Calculated properties

| crystal | space group | system | method | remark | base-10 logarithm of the number of vacancies per host atom needed to bind half of the boron atoms at 100 °C | base-10 logarithm of the number of vacancies per host atom needed to bind half of the boron atoms at 400 °C | base-10 logarithm of the number of vacancies per host atom needed to bind half of the boron atoms at 800 °C |
|---|---|---|---|---|---|---|---|
| AlTi2N | P6_3/mmc, no. 194 | B at a vacancy trap on the Ti sublattice | r²SCAN | not checked against measurements | -5.1 | -3.5 | -2.8 |
| AlSc | Pm-3m, no. 221 | B at a vacancy trap on the Al sublattice | r2SCAN+rVV10 on rescaled r2SCAN geometries | not checked against measurements | -11.7 | -6.9 | -4.7 |
| Au | Fm-3m | B trapped at a vacancy | r2SCAN+rVV10 on rescaled r2SCAN geometries | not checked against measurements | -3.1 | -2.0 | -1.6 |
| vanadium aluminum carbide (V2AlC) | P6_3/mmc, no. 194 | bound B–vacancy pair, with the vacancy on the V site, | PBEsol on rescaled r2SCAN geometries | not checked against measurements | -29.4 | -16.3 | -10.2 |
| Ta2C | P-3m1 | B trapped at a vacancy of Ta | RPBE on rescaled r2SCAN geometries | not checked against measurements | -17.3 | -10.1 | -6.7 |